Computed values

LAK on r2SCAN geometries run on Zn-substituted AlP (F-43m, 3.12% Zn occupancy on the Al site, 7.6×10²⁰ cm⁻³), periodic array of neutral dopants, at the undoped r2SCAN lattice, no spin-orbit coupling (remark: not checked against measurements) finished: number of free holes per dopant = 1
r2SCAN meta-GGA run on Ge-substituted GaSb (F-43m, 1.56% Ge occupancy on the Sb site, 2.7×10²⁰ cm⁻³), periodic array of neutral dopants, at the undoped r2SCAN+rVV10 lattice, no spin-orbit coupling (remark: not checked against measurements) finished: number of free holes per dopant = 1